{"formula": "Y2RuZnC", "sg": "P4/mmm", "xc": "PET-OMat-S (machine-learned potential)", "min. optical phonon freq. at Γ (imag. as negative) [cm-1]": 54.83}
{"formula": "Nb3Co4Ge4", "sg": "Immm", "xc": "PBEsol", "min. optical phonon freq. at Γ (imag. as negative) [cm-1]": 73.21}
{"formula": "rutile MgF2", "case": "-1% biaxial strain in the (001) plane", "xc": "CHGNet 0.3.0 (machine-learned potential)", "min. optical phonon freq. at Γ (imag. as negative) [cm-1]": 84.55}
{"formula": "TiCu3Al2", "sg": "P63/mmc", "xc": "PBEsol", "min. optical phonon freq. at Γ (imag. as negative) [cm-1]": 75.87}